DFT (LDA) run on ScHfN2F (P-6m2) (remark: doubtful: it includes the strain energy of another functional's geometry) finished: formation energy per atom = -1.88 eV atom⁻¹